DFT results

chlorinated rutile TiO2(110), with 2.6 terminal Cl and 2.6 bridging Cl per nm², recoil ejection of O from the surface, kick along the outward normal to the O atom, which has 2 O-Ti bonds to the surface and lies 1.26 Å below the highest atom, 1.15 nm² cell at 0 K; r²SCAN molecular dynamics (remark: not checked against measurements); estimated final outward KE of ejected O following a recoil of 8.582 eV 0.29 eV; estimated final outward KE of ejected O following a recoil of 11.32 eV 3.15 eV